DFT results

When a Zn atom (neighbours O at 1.95, 1.99, 2.00 and 2.24 Å; nearest metal Zn at 2.76 Å; 3.96 Å from the defect) at an O vacancy (charge +2; the missing O was bonded to 2 Ga and 2 Zn; nearest metals Ga at 1.9 Å, Zn at 2.2 Å, Zn at 2.3 Å, Ga at 3.3 Å and Zn at 3.6 Å) in gallium zinc oxide (amorphous, 1 Ga per 1 Zn) is calculated with LAK ΔSCF on r²SCAN geometries (remark: not checked against measurements; a learned potential made the glass; includes a lasting rearrangement of the glass; without the cell's charged background, about 0.2 eV higher per unit of positive charge), the core-level Zn 2p binding-energy shift (relative to its element's mean in the defect-free film) is 0.83 eV. When a Zn atom (with a share of the trapped electrons; neighbours O at 1.97, 2.00 and 2.05 Å; nearest metal In at 2.55 Å; 1.98 Å from the defect) at an O vacancy with one H 4.0 Å away (charge -1; as H on metal; the missing O was bonded to 4 Zn; the metals nearest to the vacant site are In at 1.9 Å, Zn at 2.0 Å, Zn at 2.0 Å, Zn at 2.0 Å and In at 3.2 Å) in amorphous In-Zn oxide (In:Zn = 1:5) is calculated with LAK ΔSCF on r²SCAN geometries (remark: not checked against measurements; a learned potential made the glass; it may ionize in a larger cell; metals trap two of the electrons, and in HSE06 such forms are almost never as stable as charge +1; without the cell's charged background, about 0.2 eV higher per unit of positive charge), the core-level Zn 2p binding-energy shift (relative to its element's mean in the defect-free film) is -0.23 eV. We ran r²SCAN ΔSCF on a Zn atom (neighbours O at 2.00, 2.01, 2.09 and 2.21 Å; H at 1.71 Å; nearest metal Zn at 2.85 Å; 1.71 Å from the defect) at interstitial H (charge -1; as H on metal; nearest metals Zn at 1.7 Å, In at 1.9 Å, Zn at 2.2 Å, Zn at 3.3 Å and Zn at 3.3 Å) in amorphous In-Ga-Zn-O (In:Ga:Zn = 5:1:6) (remark: not checked against measurements; a learned potential made the glass; usually not the lowest form at this charge; without the cell's charged background, about 0.2 eV higher per unit of positive charge) and found that its core-level Zn 2p binding-energy shift (relative to its element's mean in the defect-free film) is 0.02 eV. We ran r²SCAN ΔSCF on a random atom in amorphous In-Ga-Zn-O (In:Ga:Zn = 2:1:2) (defectless) (remark: not checked against measurements; a learned potential made the glass) and found that its core-level Zn 2p binding-energy shift (relative to its element's mean in the defect-free film, mean over 14 sites) is 0.01 eV, its core-level Zn 2p binding-energy shift (relative to its element's mean in the defect-free film, lowest of 14 sites) is -0.34 eV, its core-level Zn 2p binding-energy shift (relative to its element's mean in the defect-free film, highest of 14 sites) is 0.40 eV, its scatter (1σ) of the core-level Zn 2p binding-energy shift (over 14 sites) is 0.21 eV, its core-level Zn 2p binding-energy shift (relative to its element's mean in the defect-free film, mean over the 9 sites where it's bonded to 4 O) is 0.05 eV and its core-level Zn 2p binding-energy shift (relative to its element's mean in the defect-free film, mean over the 5 sites where it's bonded to 5 O) is -0.06 eV.